[revTPSS] Zr2Nb2Ru (space group R3m, rhombohedral): density of states within about 0.4 eV of the Fermi level = 1.001 states/eV per atom